Calculated properties

According to PBEsol, B diffusion along the Σ17 (530)[001] symmetric tilt grain boundary in bcc W (remark: the same calculation in r2SCAN missed its lab check) has an E_seg relative to the most stable bulk W site (negative = bound) of -3.86 eV.